First-principles data

Crystal  Symmetry  Case  Functional  Remark  Result
Hf5Te4  I4/m  -  PBEsol  -  unscreened plasma energy ħω_pl 2.7 eV; root mean square electron velocity on the Fermi surface 0.33 ×10⁶ m/s; N(E_F) for both spins 0.61 per eV per atom; electron-phonon interaction constant λ_el-ph 0.40; transport electron-phonon coupling constant 0.41; median phonon energy weighted by α_tr²F(ω)/ω 11 meV
SnTiO4  I4_1md, no. 109  oxygen 1s core state  HSE06  -  core-level binding energy referenced to the VBM 526.77 eV
NiKP3O9  R3, no. 146  -  r²SCAN+U and HSE06  signs depend on the cell's orientation  piezoelectric strain coefficient d11 0.9 pC/N; piezoelectric strain coefficient d14 0.0 pC/N; piezoelectric strain coefficient d15 -1.3 pC/N; piezoelectric strain coefficient d22 -1.2 pC/N; piezoelectric strain coefficient d31 -0.4 pC/N; piezoelectric strain coefficient d33 -0.7 pC/N
WLa3N5  I4/mcm, no. 140  -  r2SCAN  -  formation energy from the elements -1.44 eV/atom
SnBeCu2Te4  I-4, no. 82  -  r²SCAN + spin-orbit coupling  The undoped crystal's own electrons and holes change the coefficient by 10 μV/K or more up to 10¹⁸ per cm³ at 300 K, up to 10¹⁹ at 600 K and up to 10²⁰ at 900 K, and the second set's often at heavier doping and lower temperature too. Those values, of which some even have their sign reversed, hang on the gap, and on giving electrons and holes the same relaxation time. r2SCAN usually makes a gap too narrow. HSE06 gives these bands a gap of 0.57 eV  intrinsic carrier density at 300 K 8e+17 cm^-3; intrinsic carrier density at 600 K 8.8e+18 cm^-3; intrinsic carrier density at 900 K 2.9e+19 cm^-3
TaNiTe5  Cmcm  electrons  HSE06 + spin-orbit coupling  -  highest power factor normalised by the relaxation time at 300 K 0.016 ×10¹⁰ W/(m K² s); highest power factor normalised by the relaxation time at 600 K 0.11 ×10¹⁰ W/(m K² s); highest power factor normalised by the relaxation time at 900 K 0.29 ×10¹⁰ W/(m K² s)
half-Heusler IrNbGe  F-43m, no. 216  p-type carriers  HSE06 + spin-orbit coupling  -  S at carrier concentration 1e+18 cm⁻³ and T = 300 K 613 uV/K; S at carrier concentration 1e+19 cm⁻³ and T = 300 K 416 uV/K; S at carrier concentration 1e+20 cm⁻³ and T = 300 K 229 uV/K; S at carrier concentration 1e+21 cm⁻³ and T = 300 K 98 uV/K
BaZnSe2O6  P2_1/c, no. 14  for T = 300 K  r2SCAN  -  phonon thermal conductivity (κ_ph) 0.68 W/(m K); phonon thermal conductivity of the isotopically pure crystal 0.68 W/(m K); lattice contribution to the thermal conductivity with 100 nm grains 0.64 W/(m K); thermal diffusivity α (lattice only) 0.34 mm²/s; volumetric heat capacity at constant volume 1.98 MJ/(m³ K); anharmonic linewidth/frequency (heat-capacity-weighted, %) 6.7
ordered Mg0.75Cd0.25S  P-43m, no. 215  negative charge carriers (e⁻)  HSE06 + spin-orbit coupling  -  S at carrier concentration 1e+18 cm⁻³ and T = 600 K -406 uV/K; S at carrier concentration 1e+19 cm⁻³ and T = 600 K -216 uV/K; S at carrier concentration 1e+20 cm⁻³ and T = 600 K -72 uV/K
LuOBr  P4/nmm, no. 129  -  r²SCAN and r²SCAN+rVV10  -  high-frequency dielectric constant 4.02; ε_ionic 9.63; optical refractive index 2.01; birefringence magnitude 0.160; reflectivity below the band gap 0.112; optical polarizability 6.97 Å³ per formula unit
NiK2As2  Cmcm, no. 63  -  HSE06 + spin-orbit coupling  -  S_undoped(900 K) -652 uV/K
BaSr3Bi2O  I4mm  -  HSE06 + spin-orbit coupling  -  electrical conductivity per relaxation time σ/τ of the undoped material at 600 K 0.0050 ×10¹⁸ per Ω m s; electrical conductivity per relaxation time σ/τ of the undoped material at 900 K 0.075 ×10¹⁸ per Ω m s